formula; space group; functional; result; observed
GaLa₂N₃; C2/c, #15; HSE06; theoretical smallest direct gap 2.79 eV; -
K₂P₂Pd; Cmcm, #63; HSE06; theoretical smallest direct gap 1.88 eV; -
10H-zinc(II) sulfide; -; HSE06; "theoretical smallest direct gap 3.29 eV; density 4.05 g/cm3; E_hull (compound itself excluded from the hull) -604 meV per atom"; "ZnS (phase not stated): density 4.05 g/cm³; ZnS (β, F-43m): band gap 3.66 eV"
BaGa2Ge2O8; P21/c; HSE06; "theoretical smallest direct gap 5.33 eV; density 4.42 g/cm3; E_hull (compound itself excluded from the hull) -38 meV per atom"; -